Computed values

Within r²SCAN, BaCrHfO6 (P-421m) is found to have a magnetic moment of 0.00 μ_B/atom.
GeTaWS7 (Pmc21) was studied in r2SCAN+rVV10, where its magnetic moment equals 0.01 μ_B/atom.
Cs₄Ag₂Ca₂F₁₁ (#99) was studied in HSE06, where its magnetic moment equals 0.00 μ_B/atom.
Pd6Cu7 (P63/mmc) was studied in r²SCAN, where its magnetic moment equals 0.00 μ_B/atom.
Li₅Ca₃GeN₅ (#1) was studied in r²SCAN, where its magnetic moment equals 0.00 μ_B/atom.
Within r²SCAN, LiBa₂Ge₃ (#191) is found to have a magnetic moment of 0.00 μ_B/atom.
GaGe₂Sb (#122) was studied in r2SCAN+rVV10, where its magnetic moment equals 0.00 μ_B/atom.
Within r2SCAN+rVV10, Ni₃Ga₂Sb₄ (#121) is found to have a magnetic moment of 0.00 μ_B/atom.